Hf<sub>4</sub>GeC<sub>2</sub>P (P-6m2), (11-20) face, 8.3 Å thick film; rev-vdW-DF2; electronic density of states near the Fermi level (within about 0.2 eV) 0.377 states/eV per atom
ordered Zr<sub>0.5</sub>Ti<sub>0.5</sub>Si<sub>2</sub> (P-1), (010) face, 10.0 Å thick film; GGA-PBEsol; work function Φ 3.91 eV